Computed values

PBE+D3 gives Al2Mg3O6 [R3m, rhombohedral] (+1.6% equibiaxial strain in (0001), other strain components zero) a calculated smallest direct gap of 3.487 eV.
PET-MAD-S 1.6 (machine-learned potential) predicts that Al2LaGe2 [P-3m1, trigonal] (biaxially strained by -0.75% in the (0001) plane) has an elastic strain energy of 0.860 meV atom⁻¹ and a mean in-plane normal stress in the tension-positive convention of -0.846 GPa.
r2SCAN+SOC gives HgPtSb3 [I4mm, tetragonal] an electronic density of states near the Fermi level (within about 0.2 eV) of 0.513 states/eV per atom.
GGA-PBE gives PrFe6Sn6 [Cmcm] a ΔH_f of -0.1 eV atom⁻¹.
GGA-PBEsol predicts that a sheet of ordered Mo0.25W0.75O2 has a calculated smallest direct gap of 1.865 eV.
r²SCAN predicts that ordered TaAs0.5P0.5 [Imm2, orthorhombic] (biaxially strained by -2% in the (001) plane) has a maximum first-shell bond length around arsenic of 2.605 Å and a lattice strain perpendicular to the (001) planes of 2.005 %.
GGA-PBEsol predicts that WMoPt2 [Pmm2] has a volume per atom of 15 Å³/atom.
revPBE+D3(BJ) gives MgNaKF4 [I4mm, tetragonal] an electron effective mass m* of 0.57 m_e.